DFT results

| crystal | space group | system | functional | vacuum work function [eV] |
|---|---|---|---|---|
| Cu2PbS4Zn | I-4 | (100) facet, 11.1 Å thick layer | revPBE+D3(BJ) | 4.89 |